DFT results

Task: estimate the LAK result for the (110) rock-salt MgSe surface (7.8 Å film).
Answer: ionization potential (IP) 5.46 eV

Q: What does DFT-PBE give for a neutral vacant Ge site in rhombohedral Ge₃N₈Si₃ in R3 (28-atom cell)?
A: The total spin magnetic moment of the cell is 3.999 μB.

Q: What does HSE06@PBE give for the (0001) rh-In₂O₃ surface (4.9 Å film)?
A: The ionization potential (IP) is 6.81 eV.
Experiment gives In2O3 (Ia-3) an ionisation energy of 8.15 eV.

Q: What does DFT-PBE give for Mg3Ag4In in R-3m?
A: The density of states N(E) averaged over approximately E_F ± 0.4 eV is 0.252 states/eV per atom.

Task: estimate the DFT (LDA) result for a two-dimensional crystal of rhombohedral MoSTe in R3m (2 layers) (remark: doubtful: the gap is so narrow that the bands may be crossed or inverted).
Answer: computed minimum vertical band gap 0.522 eV

Q: What does SevenNet-0 (machine-learned potential) give for Mg3ZnS4 in Cmmm?
A: The formation energy is -1.18 eV atom⁻¹.

Task: estimate the DFT-PBE result for a Sb-on-Si substitution (site 3 of 8) in trigonal GeSi in P3m1 (1 in 24).
Answer: computed largest energy gap near the Fermi level 0.367 eV and computed HOMO-LUMO gap 0.000 eV
Measurements on Si0.5Ge0.5 (alloy, amorphous) find an optical gap of 1.43 eV (film, hydrogenated a-Si,Ge:H, about 50 at.% Ge, magnetron sputtered, Tauc plot).

Q: What does DFT (LDA) give for the (110) surface of HfSiO4 in I41/amd (7.0 Å film) (remark: doubtful: it includes the strain energy of another functional's geometry)?
A: The γ_surf is 1.78 J/m².

Q: What does HSE06@PBE give for a two-dimensional crystal of trigonal S₅Se₃Sn₄ in P3m1 (1 layer) (remark: doubtful)?
A: The EA is 4.93 eV.

Task: estimate the DFT-PBEsol result for the (110) surface of TiTaRu2 in P4/mmm (6.5 Å film).
Answer: γ_surf 2.60 J/m²

Task: estimate the MACE-MPA-0 (machine-learned potential) result for an Al-on-Si substitution (next to 1 Ge and 3 Si) in trigonal GeSi₃ in P3m1 (1 in 27).
Answer: substitution energy 0.37 eV

Q: What does DFT-PBEsol give for the (11-20) rhombohedral AlO₃Y surface in R-3c (5.3 Å film)?
A: The ionization potential (IP) is 6.39 eV.

Task: estimate the DFT-PBEsol result for neutral Ga on the Al site (site 1 of 2) in monoclinic AlGa₃Sb₄ in Cm (32-atom cell, from the pure elements).
Answer: E_f 0.00 eV

Task: estimate the SevenNet-l3i5 (machine-learned potential) result for Ti2ZrNbSi8 in Cm.
Answer: Voigt–Reuss–Hill shear modulus 71.93 GPa, Young's modulus (Voigt–Reuss–Hill average) 186.4 GPa, maximum phonon frequency at Γ (simulation cell) 413.3 cm-1, ΔE_mix vs. Amm2 TiNbSi₄ and Amm2 TiZrSi₄ 1.671 meV atom⁻¹, ν_H 0.295 and v_L (polycrystal) 7.329 km s⁻¹

Q: What does DFT-HSE06 give for rhombohedral CdO₆Sn₂Zn in R3?
A: The computed VBM–CBM gap is 2.73 eV.

Task: estimate the r²SCAN+D3(BJ)-ATM result for the (100) tetragonal AgC₂ZnZr surface in I-4m2 (4.1 Å film).
Answer: density of states N(E) averaged over approximately E_F ± 0.2 eV 0.522 states/eV per atom